Simulation summary

According to DFT (LDA), the (010) surface of Ga2S2Te in Cc (10.4 Å film) (remark: doubtful: it includes the strain energy of another functional's geometry) has a surface energy of 0.65 J/m². At the DFT (r2SCAN) level, Ni$_2$Si (dinickel silicide) in Fm$\bar{3}$m shows a density of states within about 0.2 eV of the Fermi level of 0.669 states/eV per atom and a mean Fermi velocity of 4.425 10⁵ m/s. At the r2SCAN+SOC level, W5Mo in P4/mmm shows a density of states within about 0.2 eV of the Fermi level of 0.439 states/eV per atom. According to DFT (PBEsol), a neutral vacancy on the platinum sublattice ($\mathrm{V_{Pt}}$) in FePt$_3$ intermetallic in P6$_3$/mmc (24 atoms/cell) (remark: doubtful) has a net spin moment of the cell of 24.56 μB. At the DFT (PBEsol) level, a neutral H interstitial in Zr4AuSnC2 in P-6m2 (32-atom cell, from the pure elements) shows a formation energy of 0.12 eV. According to mBEEF, a neutral vacancy on the germanium sublattice ($\mathrm{V_{Ge}}$) (site 3 of 4) in ordered PtNiGe$_{1.25}$Si$_{0.75}$ in Cm (32-atom supercell, elemental reference states) (remark: doubtful: it includes the strain energy of another functional's geometry) has a formation energy of 1.60 eV. According to optPBE-vdW, the (10$\bar{1}$0) facet of BaPdAg$_2$In$_4$ intermetallic in R$\bar{3}$m (5.4 Å thick film) has a work function of 3.73 eV. At the hybrid DFT (HSE06) level, substitutional ruthenium on the cadmium site ($\mathrm{Ru_{Cd}}$) in sphalerite-type cadmium selenide (1 of 16 replaced) (remark: doubtful) shows a calculated widest gap near the Fermi level of 0.310 eV and a calculated gap between filled and empty levels of 0.310 eV. In experiments on undoped CdSe (sphalerite, F-43m), the band gap is 1.7 eV (300 K, direct). According to hybrid DFT (HSE06), substitutional tin on the arsenic site ($\mathrm{Sn_{As}}$) (site 2 of 2) in Ga$_7$PAs$_2$Sb$_4$ in Imm2 (1 of 4 replaced) has a calculated widest gap near the Fermi level of 0.610 eV and a calculated gap between filled and empty levels of 0.000 eV. According to PET-MAD-S 1.6+D3(BJ) (machine-learned potential), strontium calcium iodide (Sr$_2$CaI$_6$) in C2/m has a lowest optical phonon at the zone centre (negative if imaginary) of 15.03 cm⁻¹. At the DFT (PBEsol) level, the (110) surface of Ba4Sr3Ca2 in C2/m (12.5 Å film) shows a surface energy of 0.43 J/m². According to hybrid DFT (HSE06), a two-dimensional structure of HMnCl$_3$ in P$\bar{1}$ (layer number N = 1) (remark: not the ground state) has an ionization energy of 7.38 eV. At the DFT (r2SCAN) level, substitutional chlorine on the selenium site ($\mathrm{Cl_{Se}}$) (next to 1 Mn, 1 Nb and 2 V) in niobium vanadium manganese selenide (NbVMnSe$_4$) in P1 (1 of 16 replaced) shows a spin polarisation near the Fermi level of 31.08 %, a net spin moment of the cell of 2.983 μB and a largest spin moment on one atom of 4.359 μB. At the PBEsol+DMFT level, a neutral vacancy on the platinum sublattice ($\mathrm{V_{Pt}}$) in rhodium platinum germanide (RhPtGe) in F$\bar{4}$3m (24 atoms/cell) shows a largest lasting moment of a d shell in the paramagnet of 0.041 μB and a largest instantaneous moment of a d shell of 1.189 μB. According to hybrid DFT (HSE06), a neutral arsenic antisite on the gallium site ($\mathrm{As_{Ga}}$) (site 2 of 6) in Ga$_6$AlP$_4$As$_3$ in Imm2 (28-atom supercell, elemental reference states) (remark: doubtful: it includes the strain energy of another functional's geometry) has a formation energy of 2.90 eV. At the mTASK level, a slab model of the (110) surface of Bi$_3$SbS$_6$ (ca. 8 Å thick, in the ordered crystal's own setting) shows an ionization energy of 5.07 eV. According to DFT (PBEsol), RhCo2Pt in I-4m2 has a density of states within about 0.2 eV of the Fermi level of 1.489 states/eV per atom, a mean Fermi velocity of 2.523 10⁵ m/s, a spin polarisation near the Fermi level of -14.45 %, a shear modulus (Hill average) of 106.0 GPa, a Young's modulus (Hill average) of 275.8 GPa and an elastic constant C11 of 296.7 GPa. At the MS-B86bl level, iridium platinum silicide (IrPt$_3$Si$_4$) in Pm (remark: doubtful: it includes the strain energy of another functional's geometry) shows a formation energy of -0.71 eV per atom. According to DFT (PBEsol), the (11-20) surface of MgPbSnS3 in P3m1 (5.9 Å film) has an ionization energy of 4.39 eV. According to PBEsol+D3(BJ)-ATM, the (010) facet of Ca$_2$SiS$_4$ (calcium thiosilicate) in Fddd (11.9 Å thick film) has an electron affinity of 3.25 eV. At the SevenNet-l3i5 (machine-learned potential) level, La$_2$ScZn intermetallic in P4mm shows a lowest optical phonon at the zone centre (negative if imaginary) of 47.14 cm⁻¹. According to TASK, the (11-20) surface of YInSn in P3m1 (11.4 Å film) has a density of states within about 0.2 eV of the Fermi level of 0.494 states/eV per atom. At the vdW-DF2 level, indium gallium oxide (InGaO$_3$) in P6$_1$ shows a calculated band gap of 1.93 eV. In the lab, InGaO3 (β-Ga2O3 type, C2/m) shows a band gap of 3.3 eV (approximate). At the DFT (r2SCAN) level, the (001) facet of lanthanum gallium nitride (La$_2$GaN$_3$) in C2/c (11.9 Å thick film) shows a surface energy of 1.36 J/m². At the DFT (r2SCAN) level, substitutional tellurium on the selenium site ($\mathrm{Te_{Se}}$) (6-fold site) in scandium silver selenide (ScAgSe$_2$) in R3m (1 of 14 replaced) shows a substitution energy of 0.68 eV. According to DFT (r2SCAN), the (11-20) surface of Co2Cu3Al2 in R3m (5.2 Å film) has a magnetic moment of 0.49 μB per atom. According to MS-PBEl, a neutral vacancy on the palladium sublattice ($\mathrm{V_{Pd}}$) (site 3 of 5) in MnPd$_{14}$Ag intermetallic in P4/mmm (32-atom supercell, elemental reference states) (remark: doubtful: it includes the strain energy of another functional's geometry) has a formation energy of 1.59 eV. According to HSEsol, the (10$\bar{1}$0) facet of scandium vanadium boride (ScV$_2$B$_6$) in P6/mmm (18.1 Å thick film) has a work function of 5.65 eV. At the DFT (PBEsol) level, a neutral Ga vacancy (next to 4 As) in In3Ga4P4As3 in R3m (42-atom cell, from the pure elements) shows a formation energy of 2.01 eV. According to PET-OMAD-S+D3(BJ) (machine-learned potential), Ta2W2O11 in R-3m (remark: without LO-TO splitting) has a highest zone-center phonon of 1055 cm⁻¹. At the DFT (PBEsol) level, ordered ZrMoSi$_{0.25}$Ge$_{0.75}$ in Pm shows a formation energy of -0.69 eV per atom. According to hybrid DFT (HSE06), Ba substituting for Sr in Sr3Rh2Zn in R-3c (1 in 12) has a density of states within about 0.4 eV of the Fermi level of 0.345 states/eV per atom.